First-principles data

Crystal & Symmetry & System & Theory & Remark & Result \\
\hline
In$_3$BiTe$_2$ & I4/mmm & - & MACE-MPA-0 (machine-learned potential) & - & lowest optical phonon at the zone centre (negative if imaginary) 10.61 cm⁻¹ \\
TiIrCuIn & F$\bar{4}$3m & - & PET-OMat-S (machine-learned potential) & - & lowest optical phonon at the zone centre (negative if imaginary) 90.86 cm⁻¹ \\
In$_2$BiTe & P4/mmm & - & DFT-HSE06 & - & lowest optical phonon at the zone centre (negative if imaginary) 11.09 cm⁻¹ \\
Ba$_7$Bi$_3$O$_2$ & I4/mmm & - & SevenNet-l3i5 (machine-learned potential) & - & lowest optical phonon at the zone centre (negative if imaginary) 19.91 cm⁻¹ \\
dimercury difluoride & I4/mmm & - & rev-vdW-DF2 & - & lowest optical phonon at the zone centre (negative if imaginary) 42.98 cm⁻¹ \\
HfFePtSi2 & I-4m2 & - & PET-OMat-S (machine-learned potential) & - & lowest optical phonon at the zone centre (negative if imaginary) 85.70 cm⁻¹ \\
Rb2Al2As2O & C2/m & - & DFT-PBEsol & - & lowest optical phonon at the zone centre (negative if imaginary) 59.51 cm⁻¹; onset of strong absorption (10 per μm) 2.762 eV; reflectance at 589 nm 25.13 %; refractive index at 589 nm 3.004; extinction coefficient at 589 nm 0.135; refractive index at 193 nm 1.595 \\
Hg$_5$ZnS$_4$TeSe & Pm & - & PET-MAD-S 1.6 (machine-learned potential) & - & lowest optical phonon at the zone centre (negative if imaginary) 19.91 cm⁻¹ \\
C$_9$H$_5$N & P$\bar{1}$ & under 0.5 GPa pressure & rVV10 & doubtful: the cell isn't fully relaxed & lowest optical phonon at the zone centre (negative if imaginary) 29.30 cm⁻¹ \\
AgCu & P4/mmm & - & DFT-r2SCAN & - & lowest optical phonon at the zone centre (negative if imaginary) 142.5 cm⁻¹ \\
Sc$_2$Pd$_3$Ag & P4mm & - & SevenNet-0 (machine-learned potential) & - & lowest optical phonon at the zone centre (negative if imaginary) 63.06 cm⁻¹ \\
Ba$_2$Au$_3$Al$_4$As & P$\bar{4}$m2 & - & PET-MAD-S 1.6 (machine-learned potential) & - & lowest optical phonon at the zone centre (negative if imaginary) 52.62 cm⁻¹ \\